Simulation summary

Compound & Theory & r2SCAN electron SBH in contact with GaN(10$\bar{1}$0) using band edges from HSE06 [eV] & Schottky barrier height for holes φ$_{Bp}$ at the GaN(10$\bar{1}$0) contact, calculated with r2SCAN and HSE06 band-edge positions [eV] \\
\hline
δ-hafnium mononitride & r2SCAN with HSE06's edges & 1.45 & 1.75 \\